Calculated properties

crystal & symmetry & functional & E_f [eV per atom] \\
\hline
cubic Li₂ZnI₄ & Fd3̄m & r2SCAN+rVV10 & -1.05 \\
Ti2Nb2Zn & I4/mmm & r²SCAN & -0.10 \\